DFT results

N dangling bond (backed by two Si) with added H near the interface of SiO2 on Si3N4 (model 2), d_int = 1.2 Å (in a-Si3N4, from interface #2) | TASK (remark: one site in one model; shallow levels aren't counted; a lower structure may be missing) | thermodynamically stable charge state for all Fermi levels in the gap of amorphous Si3N4 0.00 e